Simulation summary

Y$_{2}$Pt$_{3}$RhAl$_{2}$ [P3m1] / N12-SX / calculated band gap 0.00 eV
CdSiP$_{2}$ chalcopyrite / r2SCAN / elastic constant C44 58.59 GPa / highest zone-centre vibration of the computed cell 478.5 cm⁻¹ / Poisson's ratio (Hill average) 0.281 / longitudinal speed of sound in a polycrystal 5.971 km/s / transverse speed of sound in a polycrystal 3.295 km/s / elastic Debye temperature 394.9 K [measured: Debye temperature 282 K (chalcopyrite)]
HfRuCuSi$_{2}$ [I-4m2], +0.75% biaxial strain in the (001) plane / optB86b-vdW / density of states within about 0.2 eV of the Fermi level 0.644 states/eV per atom
TaNi [P4/nmm], +1.5% biaxial strain in the (001) plane / HSE06 / volume 14.5 Å³ per atom
Ga$_{2}$Te$_{2}$Se [I4$_{1}$md] / WC / volume 34.0 Å³ per atom
Rb2TlPO4 [Imm2] / MACE-MPA-0 (machine-learned potential) / lowest optical phonon at the zone centre (negative if imaginary) 18.15 cm⁻¹
ScPt$_{2}$Ga$_{4}$ [R-3m] / r2SCAN / energy of formation -0.80 eV per atom
ZrS [P4/nmm], -1.6% biaxial strain in the (110) plane / r2SCAN / strain normal to the (110) plane 0.520 %